DFT results

Within LDA, Sn substituting for Ge in Sc5Ge2Te2 (Cmce) (1 in 8) is found to have a density of states within about 0.4 eV of the Fermi level of 0.834 states/eV per atom.
Within SevenNet-0 (machine-learned potential), ScPO3 (R3m) is found to have a shear modulus (Hill average) of 23.90 GPa, a Young's modulus (Hill average) of 63.59 GPa, an elastic constant C11 of 127.0 GPa, an elastic constant C12 of 67.66 GPa, an elastic constant C13 of 40.28 GPa and an elastic constant C33 of 63.79 GPa.